## hcp Ru(11-20) with one adsorbed Al atom per cell, 80 Å² surface cell
r2SCAN + Boltzmann transport results
remark: this method missed its lab check
diffuseness 1 - p of electron scattering (share of drift momentum lost, 0 if specular): 0.713
added resistivity times thickness per surface of a thick film (averaged over current directions): 5.49 μΩ cm nm
added resistivity times thickness per surface of a thick film (current along [0001]): 2.80 μΩ cm nm
added resistivity times thickness per surface of a thick film (current along [1-100]): 8.19 μΩ cm nm
diffuse-scattering cross-section per defect: 6.8 Å²
rise in resistivity times thickness over the clean surface's, scaled to one defect per nm²: 0.52 μΩ cm nm

## Al,Ta-codoped polar orthorhombic HfO2 (Pca2₁) with 6.25% Al and 6.25% Ta on the cation sites, σ = 0, one Hf28Al2Ta2O64 SQS supercell, coherent polarization reversal with polar/spacer layer exchange
r2SCAN+rVV10 results
mean travel of the anions relative to the cations: 0.514 Å
effective charge of an anion over its travel: -1.95 e

## AlMe2Cl adsorbed on α-quartz SiO2(0001) with 9.7 F per nm², coverage 0.70 per nm², reacted: split into AlCH3FCl (with F from the surface, on F) and CH3 (on Si), 1 Al-C bond opened
RPBE-D3//r2SCAN+rVV10 results
remark: not checked against measurements; counts from the monomer, though the vapour can be largely dimers; other products may be lower
reactive adsorption energy from the gas (negative if exothermic): -1.12 eV

## a free-standing (10-10) film of 6 cation layers cut from wurtzite (P63mc) GaN, 2×1 cell, with 3 HF taken up on each face per 33 Å² cell
r2SCAN+rVV10 results
remark: not checked against measurements
change from the bulk in the spacing between cation layers 1 and 2 (counted from the surface, mean of both faces): -0.2 %
change from the bulk in the spacing between cation layers 2 and 3 (counted from the surface, mean of both faces): -0.1 %
change from the bulk in the spacing between cation layers 3 and 4 (counted from the surface, mean of both faces): -0.1 %